Calculated properties

crystal  space group  system  theory  remark  result
gaseous LaCp  -  name: (cyclopentadienyl)lanthanum  binary-encounter-Bethe (BEB) theory on G0W0 levels//ωB97X-D3(BJ)  not checked against measurements; a ground state's spin is unsure; spin-contaminated  total electron-impact ionization cross section Q$_{ion}$(8 eV) 3.72 Å²; total electron-impact ionization cross section Q$_{ion}$(10 eV) 5.83 Å²; total electron-impact ionization cross section Q$_{ion}$(12 eV) 7.69 Å²; total electron-impact ionization cross section Q$_{ion}$(15 eV) 10.3 Å²; total electron-impact ionization cross section Q$_{ion}$(20 eV) 13.8 Å²; total electron-impact ionization cross section Q$_{ion}$(30 eV) 18.2 Å²
clean (0001) surface of β-Si$_3$N$_4$  -  Zr atom (bonded to 4 N, and to 3 N of the surface) of intact adsorbed Zr(NMe2)4, at a coverage of 0.67/nm²  HSE06 ΔSCF on r2SCAN+rVV10 geometries  not checked against measurements; the surface is metastable, as it has a lower form; partly dissociated, with a bond stretched by over 18%; less sure for a transition metal in a compound  Zr 3d5/2 core-level shift vs. Zr bonded to 4 N in gas-phase Zr(NMe2)4 1.91 eV
Ge  -  nearest-neighbor In$_{Ge}$–Ga$_{Ge}$ pair, N↑ − N↓ equivalent to 1 μB at q = -1 and 0 μB at q = -2  hybrid DFT (HSE06)  the pair isn't bound at some charges; from an extrapolated curve; such barriers missed their lab check, and real ones can be far lower  Marcus electron-capture barrier, q = -1 0.08 eV; classical barrier to hole trapping by the defect in charge state -2, from configuration-coordinate curves 0.19 eV; ΔE$_b$ for h⁺ capture (Marcus), initial charge state -2 0.12 eV
reaction MoH2Cp2* + H* → MoHCp2* + H2* on Mo(110) precovered with 4.6 H per nm²  -  A = 1.75 nm²  rev-vdW-DF2  this method missed its lab check on clean surfaces' barriers; the clean surface was searched harder than the layer; only an estimate, as no saddle converged; the clean surface's cell may differ in width; the clean surface's value is doubtful  change in apparent activation energy relative to the clean surface, both measured from the gas phase -0.55 eV
nitrogen dangling bond with three Ga neighbours plus an added F atom, near the interface of an Al$_2$O$_3$ on Al$_{0.25}$Ga$_{0.75}$N(0001) stack  -  1.2 Å from the Al$_2$O$_3$/N-face Al$_{0.25}$Ga$_{0.75}$N(000-1) interface (interface 2), on the Al$_{0.25}$Ga$_{0.75}$N side  hybrid DFT (HSE06)  one site in one model; the passivant doesn't stay bonded at the defect; the defect moves or rebonds away from this site; its depth differs with its charge  net spin moment of the cell at charge -1 1 μ_B; nearest-neighbour distance of the F atom (F–Al), q = -1 1.869 Å; partial charge of the fluorine atom from intrinsic atomic orbitals, charge state -1 -0.52 e; Hirshfeld spin moment of the N atom carrying the most spin, charge state -1 0.77 μ_B
amorphous InGaZnO_x (In/Ga/Zn molar ratio 2/1/2)  -  O atom (bonded to 2 In and 2 Ga at 1.93 to 2.42 Å), no defects, quench #7  LAK on r2SCAN geometries  such values missed their lab check; a learned potential made the glass; the sign means little, as η is near 1  oxygen-17 quadrupolar coupling C_Q 2.13 MHz
Si(100)-(2×1):H with one H bonded to each Si of every dimer  -  band of the Si-H stretch of SiH bonded to three Si (the 3rd highest in wavenumber of 3 such; one mode per cell) at the reacting site after the step Si-H* + Ir(acac)3 → Si-Ir(acac)2* + Hacac, simulation cell of 1.2 nm²  rev-vdW-DF2  not checked against measurements; the product may have lower forms  integrated IR absorption intensity per cell, polarised along the surface normal 12 km/mol
α-Al$_2$O$_3$ with a hydroxylated (0001) facet carrying terminal OH at 5.1 nm⁻² and bridged OH at 5.1 nm⁻²  -  surface O atom (bonded to 2 H and Al; donating an H bond to O; 0.3 Å below the adsorbate-free surface's top heavy atom) beside intact adsorbed acetic acid, at a coverage of 0.73/nm²  PBEsol ΔSCF on r2SCAN+rVV10 geometries  a bond of the surface opens  binding energy E$_b$ of the oxygen 1s level with respect to the vacuum level of the surface without adsorbates (calibrated to one measured line) 539.40 eV; O 1s binding energy shift relative to the substrate peak 2.89 eV
aqueous cleavage of the Hf-N bond of Hf(NH2)3-NHHf(NH2)3 (a cluster model of a nitrogen-rich nitride of Hf) by F⁻  -  pathway with the entering group first bound to the metal, at 1 M etchant with 3 more explicit waters  LC-ωPBE-D3(BJ)/SMD//B3LYP-D4  this method missed its lab check; the change with temperature is unreliable; another path, with a much lower barrier, may be taken instead; the metal has fewer neighbors than in many solids, so may react far more easily than its film; the metal may hold too few waters; ωB97M-V's barriers on metals are below measured ones; forms with a further bridge, which can be much lower, were left out  log10 of the Eyring rate constant per bond (s⁻¹) at 80 °C and 1 M etchant 4.3
C  Fd-3m  cleavage through a sheet of interstitial H in the (111) plane, 9.12 H per nm² or 1 per 2 primitive cells of the plane, neutral cell, cut between atomic planes 1.54 Å apart, with H on the relaxed surface after cleaving  DFT (r2SCAN)  may depend on the slab's thickness; may be a surface state  ionization energy from the highest occupied level of the H-containing surface 3.80 eV
cubic Y2O3  Ia-3  Zr on Y's site next to interstitial O, charge -1, C1 symmetry, local vibrational mode: the 2nd highest of 3  RPBE at r2SCAN's lattice  its lab check passed, but had no case like this; may lie within the host's longitudinal optical band  wave number within the harmonic approximation 625 cm⁻¹
Cu substituting for W at the coincidence interface of tetragonal WSi2(110) with Ta-terminated WC-type TaN(0001)  -  substituting on the most compressed W site, one solute atom per 0.71 nm², matched at 4:9 surface cells, rotated by 0.2°, TaN strained by 3.1% and 2.3%  DFT (r2SCAN)  not checked against measurements; an idealized interface, with no sites tried inside the TaN  solute segregation energy, referenced to a substitutional site in bulk WSi$_2$ (negative values favour segregation) -0.17 eV
a 2-atom Sn cluster on θ-TaN(0001), with a full layer of NH in the places of the next N  -  unreacted with the surface  DFT-PBEsol  the same calculation in r2SCAN+rVV10 missed its lab check; an idealized termination  total energy difference, heaped or upright configuration minus flat-lying configuration 0.66 eV
zero-bias junction of FE Hf$_{0.5}$Zr$_{0.5}$O$_2$(001) (Pca2_1) with Ti-terminated TiN(111) on both sides  -  8 cation planes thick, ordered alloy, rock-salt TiN strained to the film, abrupt single-domain model, polarization relative to cubic fluorite, Ru in place of the metal of the electrode's first plane at the top interface, polarized away from the top interface  PBEsol on r2SCAN+rVV10 geometries  not checked against measurements; the film became distorted at an interface; the reference film became distorted at an interface  shift of the top interface's electron barrier from the unmodified interface's 0.36 eV
Eu-doped polar orthorhombic Hf$_{0.5}$Zr$_{0.5}$O$_2$ (Pca2₁) with Eu on 18.8% of cation sites and charge-compensating vacancies on 4.69% of O sites  -  fully relaxed, one Hf$_{13}$Zr$_{13}$Eu$_6$O$_{61}$ SQS, uniform switching through the tetragonal P4_2/nmc structure  HSE06 on r2SCAN+rVV10 geometries  not checked against measurements; the polar phase is strongly distorted; a more distorted form of the stress-free polar phase is lower; the tetragonal structure is distorted; the reversed state isn't stable  barrier to the t-phase 5.0 meV per formula unit
wurtzite Al$_{0.67}$Sc$_{0.33}$N(0001) film sandwiched between two W(110) electrodes under short-circuit boundary conditions  -  8 cation planes thick, ordered alloy with zigzag chains of the rarer cation, bcc W strained to fit the film, abrupt single-domain model, with 2/3 N added for each outermost cation at its top interface, polarized away from the top interface  r2SCAN+rVV10  not checked against measurements; an electrode reconstructed  out-of-plane electric field in the film (negative when opposite to the polarization) -2.7 MV/cm